DFT results

Crystal  Symmetry  Functional  Result
Ca2YZn3  Cmmm  DFT (r2SCAN)  stiffness coefficient c44 37.8 GPa; stiffness coefficient c55 37.4 GPa; stiffness coefficient c66 18.8 GPa
CuSeS  P213  DFT (r2SCAN)  reflectance dip wavelength 660 nm; dip reflectivity R_dip 9 %
Mg4In3Sn  Pmma  DFT (r2SCAN)  calculated energy gap including spin-orbit interaction 0.00 eV
SrWON2  P1  DFT (r2SCAN)  average partial charge on strontium by Bader partitioning 1.59 e; average partial charge on tungsten by Bader partitioning 2.69 e; average partial charge on oxygen by Bader partitioning -1.32 e; average partial charge on nitrogen by Bader partitioning -1.48 e